Computed values

PdPtGaAl in P21, (100) surface by r2SCAN -> surface formation energy 1.3 J/m2
Sc3Cu5 in P4/mmm, (104) surface plane by PBEsol -> surface formation energy 1.6 J/m2
La3Cu3Sb4 in I-43d, (211) surface plane, alternative termination by r2SCAN (remark: may be polar) -> surface formation energy 1.1 J/m2
Cd6ZnSb2Te4 in C2, (106) surface plane by r2SCAN+rVV10 -> surface formation energy 0.4 J/m2
BiGaTeO6 in P312, (11-22) surface plane by r2SCAN -> surface formation energy 0.9 J/m2
TiSi39C40 in Pm, (100) surface plane by r2SCAN (remark: may be polar) -> surface formation energy 3.1 J/m2
MgAl2SnN4 in Pc, (010) surface plane by r2SCAN -> surface formation energy 1.7 J/m2
BaCeGd11Cu3O24 in P1, (101) surface by r2SCAN (remark: may be polar) -> surface formation energy 0.9 J/m2
BeZrN2 in P3m1, (01-11) surface plane by r2SCAN (remark: may be polar) -> surface formation energy 1.2 J/m2
Na2Li2Sr2CaSi2N6 in P1, (001) surface by r2SCAN (remark: may be polar) -> surface formation energy 0.9 J/m2
Ni2RhGe3 in Cmmm, (110) surface plane, spin polarisation off by r2SCAN -> surface formation energy 1.4 J/m2
ScNiB2 in Cmcm, (150) surface plane, spin polarisation off by r2SCAN -> surface formation energy 2.3 J/m2